HSE06 hybrid DFT predicts that Cs3LiFeO4 (Cc) has a max. abs. magnetic moment per Fe atom (within atomic spheres) of 3.03 μ_B and a max. abs. magnetic moment per O atom (within atomic spheres) of 0.13 μ_B.